First-principles data

- orthorhombic Co2PdZn8 (Immm): r²SCAN DOS at EF 0.35 per eV per atom
- trigonal As2MnTi (P-3m1): r²SCAN DOS at EF 0.43 per eV per atom